First-principles data

Task: estimate the r2SCAN+rVV10 result for KNCO(11-20) (R3m) (6.2 Å film).
Answer: electron affinity (EA) 0.9 eV

Q: What does HSE give for a lead-on-tungsten substitution (PbW) in delta-WC (1 in 18)?
A: The energy of substitution is 8.4 eV.

Q: What does HSE give for a neutral vacant niobium site (VNb) in Ta4NbMo3 (Pmmm) (32-atom cell, from the pure elements) (remark: doubtful: it includes the strain energy of another functional's geometry)?
A: The formation enthalpy is 3.4 eV.

Q: What does GGA-PBEsol give for neutral antisite nickel on the niobium sublattice (NiNb) in NbNi2Al (P6_3/mmc) (32-atom cell, from the pure elements)?
A: The formation enthalpy is 1.7 eV.

Task: estimate the r²SCAN result for Sc2Ge(001) (P4/nmm) (14.8 Å film).
Answer: electronic density of states near the Fermi level (within about 0.2 eV) 0.520 states/eV per atom

Q: What does PET-OMat-S (machine-learned potential) give for a neutral vacant gallium site (VGa) (site 1 of 2) in InGa2AlP4 (P3m1) (32-atom cell, from the pure elements)?
A: The formation enthalpy is 4.1 eV.

Q: What does r²SCAN give for a neutral Zr vacancy in ZrTiAu6 (C2/m) (32-atom cell)?
A: The avg. 1NN radial relaxation around the defect (+ outward, − inward) is -0.057 Å and the greatest distance moved by any host atom is 0.158 Å.

Task: estimate the r²SCAN result for RbInP (C2/m).
Answer: a 11.38 Å, b 4.199 Å and cell length c 8.488 Å

Task: estimate the LAK result for Ti3Re8Al (P3m1) (remark: doubtful: it includes the strain energy of another functional's geometry).
Answer: formation energy from the elements -0.3 eV/atom

Q: What does r²SCAN give for a bismuth-on-antimony substitution (BiSb) in Mg2InSbN4 (Pmn2_1) (1 in 4)?
A: The a is 6.864 Å, the b is 5.963 Å, the cell length c is 5.510 Å, the average bond length at the dopant site (4 nearest neighbors) is 2.113 Å and the lattice volume change on a per-atom basis is 1.246 %.

Q: What does AM05 give for a palladium-on-molybdenum substitution (PdMo) in rhombohedral MoB2 (25% Pd)?
A: The electronic density of states near the Fermi level (within about 0.4 eV) is 0.206 states/eV per atom.

Task: estimate the GGA-PBEsol result for Nb3Ru5B2 (P4/mbm).
Answer: electronic density of states near the Fermi level (within about 0.4 eV) 0.314 states/eV per atom